First-principles data

| Formula | Space group | Case | Theory | Remark | Result |
|---|---|---|---|---|---|
| Cd3STe2 | P3m1 | (11-20) surface, 6.6 Å film | HISS | - | E_vac − E_CBM 3.57 eV |
| SrPtGa6 | P4/mmm | neutral H interstitial, 32-atom cell, from the pure elements | PET-MAD-S 1.6 (machine-learned potential) | - | defect formation energy 0.58 eV |
| tetragonal CaRu₂C₂ | I4/mmm | neutral vacant calcium site, 25-atom cell, chemical potentials of the pure elements | DFT (PBEsol) | - | defect formation energy 2.94 eV |
| rhombohedral MoRuCoAl₉ | R3 | gold on the cobalt site, substituted fraction x = 1/4 | hybrid DFT (HSE06) | doubtful: the cells may be in different spin or electronic states, so their differences needn't come from the stated change | substitution energy E_sub -0.43 eV |
| tetragonal ordered Mg₀.₂₅Cd₀.₂₅Zn₀.₅Se | I4̄2m | bromine on the selenium site, substituted fraction x = 1/16 | DFT (r2SCAN) | - | cell parameter a 5.876 Å; lattice constant c 11.86 Å; mean dopant-site bond length (CN = 4) 2.776 Å; per-atom volume change ΔV/V0 2.222 % |
| orthorhombic Na₂PtSe₂ | Cmc2₁ | cadmium on the sodium site (8-fold site), substituted fraction x = 1/12 | MS1 | - | calculated largest gap near EF 0.761 eV; calculated energy of the lowest unoccupied state relative to the highest occupied state 0.000 eV |
| tetragonal BaZn₂Si₂(100) surface | I4/mmm | 6.7 Å thick film | hybrid DFT (HSE06) | - | WF 3.45 eV |
| rhombohedral Ag₄Mn₃Te₈ | R3̄m | chromium on the manganese site, substituted fraction x = 1/6 | DFT (LDA) | - | D(E) averaged from about 0.4 eV below to about 0.4 eV above EF 0.665 states/eV per atom; spin polarization near EF 22.14 %; total spin moment per cell 17.78 μB; maximum local spin moment 4.080 μB |
| gallium antimonide | - | (100) thin film, ~14 Å thick, outermost Sb replaced by P | rSCAN | doubtful | WF 4.61 eV |
| KYIn2Cl6 | R3 | Cd substituting for In (site 2 of 2), 1 in 6 | DFT (r2SCAN) | - | total spin moment per cell 1 μB; maximum local spin moment 0.488 μB |
| Bi₅SbS₃Te₆ | - | neutral bismuth on the sulfur site (site 2 of 3) in a sheet, periodic cell with 30 atoms | DFT (PBEsol) | doubtful | total spin moment per cell 0.310 μB; maximum local spin moment 0.059 μB |
| TiPt2Al4 | R-3m | (10-11) surface, 10.9 Å film | hybrid DFT (HSE06) | - | calculated band gap 0.00 eV |
| monoclinic Zr₂Ta₂MoC₅ | Cm | phosphorus on the carbon site (next to 6 Ta), substituted fraction x = 1/15 | r²SCAN+SOC | - | D(E) averaged from about 0.4 eV below to about 0.4 eV above EF 0.336 states/eV per atom |
| BaSeAs2O8 | C2/m | - | DFT (r2SCAN) | - | calculated band gap 2.62 eV |
| tetragonal Sc₄AgCu | P4/mmm | - | DFT (r2SCAN) | - | spin polarization near EF 9.64 %; maximum local spin moment 0.483 μB |
| MgZnGeSiO6 | Cc | - | DFT (PBEsol) | - | atomic volume 11.2 Å³/atom |